compound  symmetry  case  theory  local magnetic moment on Ni [μB]  local magnetic moment on H [μB]
Cu  Fm$\bar{3}$m, no. 225  Ni_Cu-H_i pair, separated by 1.55 Å, 3 host atoms adjacent to both, 3 Cu around H, 108-site supercell  DFT-r2SCAN  0.00  0.00